First-principles data

Task: estimate the DD-PBE0 on HSE06 geometries result for Na_i-Au_Si in diamond cubic Si (charge +1, spin 1/2, about Cs symmetry, nucleus: Na with 9 Si at 2.52 to 2.84 Å and 1 Au at 2.68 Å, part of the defect, 4.47 Å from the atom with the most spin) (remark: the ground state is unsure).
Answer: ²³Na nuclear quadrupole coupling constant -0.45 MHz and atomic spin population (Voronoi partitioning) 0.006 electrons

Task: estimate the r2SCAN on HSE06 geometries result for Na_i-Ga_Si in alpha-quartz SiO2 (P3221) (charge +1, spin 1/2, about C1 symmetry, nucleus: Na with 6 O at 2.18 to 2.58 Å, part of the defect, 3.47 Å from the atom with the most spin) (remark: HSE06, which gave the structure, may spread the hole too far).
Answer: ²³Na nuclear quadrupole coupling constant -5.37 MHz and atomic spin population (Voronoi partitioning) 0.000 electrons

Task: estimate the PBEsol on HSE06 geometries result for the point defect Na_C in C (Fd-3m) (charge -2, spin 1/2, about C3v symmetry, nucleus: Na with 12 C at 1.86 to 2.57 Å, part of the defect, 1.86 Å from the atom with the most spin) (remark: not a gapped ground state in this method).
Answer: ²³Na nuclear quadrupole coupling constant 0.91 MHz and atomic spin population (Voronoi partitioning) 0.055 electrons